Calculated properties

| Formula | Symmetry | Method | Remark | Formation energy referenced to the Cm phases of Nb<sub>3</sub>V<sub>2</sub>N<sub>5</sub> and Nb<sub>3</sub>Ta<sub>2</sub>N<sub>5</sub> [meV/atom] |
|---|---|---|---|---|
| N<sub>5</sub>Nb<sub>3</sub>TaV | Cm | AM05 | doubtful: it includes the strain energy of another functional's geometry | 8.777 |